First-principles data

beta-CSi, Rh-for-Si substitution (Rh_Si), charge +1, no free-carrier scattering, 1e20 defects/cm³ by HSE06 (partly with r²SCAN force constants) + T-matrix and Boltzmann transport (remark: the same calculation in r2SCAN missed its lab check on dopants that give free carriers; the defect's scattering is probably a little low; may not be converged in the phonon mesh; from a small supercell, whose images affect the defect strongly) → phononic thermal conductivity kph at 200 K 296 W/m-K, phononic thermal conductivity kph at 400 K 178 W/m-K, phononic thermal conductivity kph at 600 K 129 W/m-K